First-principles data

* amorphous MoO$_{3}$ surface bearing 4.1 OH groups per square nanometer, a model of the native oxide on Mo metal, reaction O-H* + Ru(tmm)(CO)3 → O-Ru(CO)3(tmm·H)* (Ru(tmm)(CO)3 = tricarbonyl(trimethylenemethane)ruthenium), 1.46 nm² cell: r2SCAN+rVV10 (remark: not checked against measurements; one patch of a glass that a learned potential made) adsorbed-product state energy with respect to the isolated reactants -1.36 eV
* the reaction AlH2F* → AlHF* + H* on W(110): rev-vdW-DF2 (remark: this method puts whole depositions too far uphill) ΔE$_{rxn}$ (species adsorbed separately) -0.16 eV
* dissociation step *CCHCHCHCCHCHC → *CCHCHCHC + *CHCHC on I/Rh(111) with 3.0 I atoms per nm² already on the surface, 1.01 nm² cell: r2SCAN+rVV10//rev-vdW-DF2 (remark: not checked against measurements; the slab's lower magnetic state isn't used) ΔE$_{rxn}$ (species adsorbed separately) -0.34 eV
* CH$_{3}$CHC(O)CHCCHC* → CH$_{2}$CHC(O)CHCCHC* + H* on Ru(0001): rev-vdW-DF2 (remark: not checked against measurements) ΔE$_{rxn}$ (species adsorbed separately) -0.52 eV
* fluorinated ZnO(10$\bar{1}$0) in the wurtzite structure, 11.9×10¹⁴ F/cm², ligand transfer F* + SOCl2 → Cl* + SOFCl, which hands Cl to a top Zn atom (originally bonded to 4 F and 1 O), 1.34 nm² cell: HSE06-D3(BJ)//r2SCAN+rVV10 (remark: not checked against measurements; the product has a lower form; the surface is metastable, as it has a lower form) ΔE (separated reactants → separated products) 0.35 eV, product desorption energy 0.57 eV
* MoO(OH)Cl$_{2}$* → MoOCl$_{2}$* + OH* on Mo(321): rev-vdW-DF2 (remark: this method puts whole depositions too far uphill) ΔE$_{rxn}$ (species adsorbed separately) -0.46 eV
* reaction Al(N(CH3)2)(C2H5)2* → Al(N(CH3)2)(C2H5)* + C2H5* on Al-terminated Al3Ti(110): RPBE//rev-vdW-DF2 (remark: this method puts whole depositions too far uphill) ΔE$_{rxn}$ (species adsorbed separately) -0.35 eV
* bridged organosilica glass (SiCOH) with 25% CH$_{2}$ and 75% O bridges (simulated as Si$_{32}$C$_{16}$O$_{48}$H$_{32}$), reaction Si-O + HCl → Si-Cl + H-O of one molecule with one Si-O bond, at one 1.63 Å bond picked for a low product, with the attacked Si bonded to 3 O and 1 C, and the leaving O to 2 Si at an angle of 148° to the bond: r2SCAN on r2SCAN+rVV10 geometries (remark: the same calculation in r2SCAN+rVV10 missed its lab check on reaction energies; the glass is a bond-switching model) net reaction energy E$_{rxn}$ (reference: molecule in vacuum and empty glass matrix, negative values favorable) 0.27 eV
* breakdown of Al(CH$_{3}$)Br$_{2}$ already adsorbed on Al/Sc-terminated Al$_{3}$Sc(111) into AlBr$_{2}$* and CH$_{3}$*: RPBE//rev-vdW-DF2 (remark: this method puts whole depositions too far uphill) ΔE$_{rxn}$ (species adsorbed separately) 0.31 eV
* surface reaction TaBr$_{5}$* + H* → TaBr$_{4}$* + HBr* on the Si-terminated TaSi$_{2}$(10$\bar{1}$2) surface: r2SCAN+rVV10//rev-vdW-DF2 (remark: this method puts whole depositions too far uphill) ΔE$_{rxn}$ (species adsorbed separately) 0.82 eV
* reaction Ni(Cp)* + O* → Ni(cyclo[CCHCHCHCH])* + OH* on Ni(111): r2SCAN+rVV10//rev-vdW-DF2 (remark: this method puts whole depositions too far uphill) ΔE$_{rxn}$ (species adsorbed separately) 0.04 eV
* cyclo[C(CH$_{3}$)(SiI$_{2}$)CHCHCHCH]* → MeCp* + SiI$_{2}$* on Si-terminated PtSi(011) (b < a < c): rev-vdW-DF2 (remark: not checked against measurements) ΔE$_{rxn}$ (species adsorbed separately) 0.33 eV
* reaction TaF$_{5}$* + AlI$_{3}$* → AlFI$_{3}$* + TaF$_{4}$* on the Al-terminated Al$_{3}$Ta(110) surface: r2SCAN+rVV10//rev-vdW-DF2 (remark: this method puts whole depositions too far uphill; an adsorbate has partly split) ΔE$_{rxn}$ (species adsorbed separately) 0.46 eV
* reaction Mo(N(CH3)2)2* + H* → Mo(N(CH3)2)* + HN(CH3)2* on Si-terminated tetragonal MoSi2(112): optB88-vdW//rev-vdW-DF2 (remark: this method puts whole depositions too far uphill) ΔE$_{rxn}$ (species adsorbed separately) 0.71 eV
* formation of acac_ads and H_ads from Hacac_ads on the Ir(211) slab, Hacac: acetylacetone (enol), acac: acetylacetonate: rev-vdW-DF2 (remark: not checked against measurements) ΔE$_{rxn}$ (species adsorbed separately) -0.59 eV
* methylated amorphous SiO$_{2}$ with 2.8 Si-CH$_{3}$/nm² and 1.4 OH/nm² (model of SiOCH), reaction O-H* + APTES → O-Si(OEt)2(C3H8N)* + EtOH (APTES = (3-aminopropyl)triethoxysilane), 1.45 nm² cell: optB88-vdW//r2SCAN+rVV10 (remark: not checked against measurements; one patch of a glass that a learned potential made; the slab may have a lower form) adsorbed-product state energy with respect to the isolated reactants -1.31 eV, reaction energy between isolated reactants and isolated products -0.64 eV, reaction energy from the separated reactants to the separated products, with the surface annealed -1.04 eV, desorption energy of the gaseous by-product 0.67 eV
* SiH$_{2}$F* dissociation to SiHF* + H* on Ni-terminated δ-Ni$_{2}$Si(100) (cell axes ordered b < a < c): RPBE//rev-vdW-DF2 (remark: not checked against measurements) ΔE$_{rxn}$ (species adsorbed separately) 0.30 eV
* amorphous Si3N4 with 4.3 NH2 and 4.3 NH per nm², reaction N-H* + Ru(C6H6)(chd) → N-Ru(C6H6)(chd·H)* (Ru(C6H6)(chd) = (benzene)(1,3-cyclohexadiene)ruthenium), 1.16 nm² cell: HSE06-D3(BJ)//r2SCAN+rVV10 (remark: not checked against measurements; its edge-sharing tetrahedra may be unusually reactive; one patch of a glass that a learned potential made; other bonds change too; the slab has a lower form) adsorbed-product state energy with respect to the isolated reactants -0.07 eV
* otherwise bare Ge(001)-2×1 surface with a full top layer of P atoms, reaction 2 P (top layer) → P2(g) + a dimer vacancy (desorption of a group V dimer) at the two atoms of one dimer (bare P and bare P), 2.56 nm² cell: r2SCAN+rVV10 (remark: not checked against measurements; for the first to leave a perfect terrace) overall reaction energy, products separated 4.64 eV
* non-crystalline SiOCN with 11 atom % H (represented by Si$_{40}$O$_{40}$N$_{18}$C$_{10}$H$_{14}$), reaction Si-C + HF → Si-F + H-C of one molecule with one Si-C bond, mean over 3 typical bonds: r2SCAN+rVV10 (remark: this method missed its lab check on reaction energies; the glass is a bond-switching model) net reaction energy E$_{rxn}$ (reference: molecule in vacuum and empty glass matrix, negative values favorable) -0.66 eV
* Si(100)-(2×1) with two H per dimer, one on each dimer atom, reaction HfCp(OMe)3 → Hf(C5H5)(OMe)2* + OMe* (opening one of the surface's Si-Si bonds; HfCp(OMe)3 = (cyclopentadienyl)trimethoxohafnium), 1.18 nm² cell: ωB97M-V//r2SCAN+rVV10 (remark: not checked against measurements) adsorbed-product state energy with respect to the isolated reactants 0.87 eV
* Nb(CH$_{3}$)$_{3}$(ads) → Nb(CH$_{3}$)$_{2}$(ads) + CH$_{3}$(ads) on NbSi$_{2}$(10$\bar{1}$2) with Si termination: r2SCAN+rVV10//rev-vdW-DF2 (remark: this method puts whole depositions too far uphill; the surface itself rearranges; a bond is so stretched that an adsorbate may be little more than its pieces) ΔE$_{rxn}$ (species adsorbed separately) -0.85 eV
* OH-terminated amorphous Al$_{2}$O$_{3}$ (7.2 OH nm⁻²), reaction Si3H8 → SiH(SiH3)2* + H*, 1.11 nm² cell: rev-vdW-DF2//r2SCAN+rVV10 (remark: not checked against measurements; a product has no bond to the surface, and might desorb; one patch of a glass that a learned potential made; the slab has a lower form) ΔE$_{rxn}$ (separated reactants → adsorbed products, surface annealed) -0.18 eV
* reaction Ti(CH3CH(CH3)O)3(CH3C(CH3)O)* → Ti(CH3CH(CH3)O)3* + CH3C(CH3)O* on Si-terminated C49-TiSi2(021) (axes a < c < b): optB88-vdW//rev-vdW-DF2 (remark: this method puts whole depositions too far uphill; the surface itself rearranges) ΔE$_{rxn}$ (species adsorbed separately) 0.23 eV